First-principles data

Ru monomer on Cu(100) with a quarter of the first-layer atoms replaced by Mn by r2SCAN+rVV10 (remark: this method missed its lab check on metal adatoms; functionals disagree on its spin; the added element's arrangement is assumed) => adsorption energy from the free atom (negative if bound) -4.122 eV